{"compound": "AgZnGaSe3", "space_group": "I-42d, #122", "method": "r2SCAN+rVV10", "weighted surface energy of the Wulff shape [J m-2]": 0.50, "percentage of total facet area from the dominant form in the equilibrium morphology [%]": 56, "ECS flatness": 1, "elongation of the crystal's equilibrium form": 1.09, "sphericity Ψ of the equilibrium particle shape": 0.917, "formation energy ΔE_f for a 5 nm crystallite [eV atom⁻¹]": -0.507}
{"compound": "Pt2Bi5", "space_group": "C2/c", "method": "r2SCAN meta-GGA", "crystallographic density D_x [g cm⁻³]": 12.39, "formation energy ΔE_cp relative to the most competing phases [meV per atom]": 56, "cohesive energy per atom [eV atom⁻¹]": 3.43, "D(E_F) [per eV per atom]": 0.46}